{"formula": "a shorted capacitor of polar (Pca21) Hf0.5Zr0.5O2 (001) between W(110) electrodes", "case": "8 cation planes thick, ordered alloy, bcc W strained to fit the film, abrupt single-domain model, polarization counted from cubic fluorite, with 1/2 O added and 1/2 H added for each outermost cation at its top interface", "xc": "TASK on r2SCAN+rVV10 geometries", "remark": "not checked against measurements; such voltages were far off in lab checks, mostly with the wrong sign", "internal bias voltage at zero displacement field (top minus bottom electron barrier height) [V]": -0.05}